Computed values

When Na dissolved in dititanium nitride (space group #136) (Δμi ≤ 0 and vacancy E_f ≥ 0 as the only bounds on the rich limits, no limits from other compounds) is calculated with RPBE on r2SCAN geometries (remark: the same calculation in r2SCAN missed its lab check), the Q (V_Ti mechanism, equilibrium, Ti-rich, from the most stable site) is 5.37 eV and the N-rich equilibrium activation enthalpy of diffusion via V_Ti, with its most stable site as the zero of energy is 3.60 eV.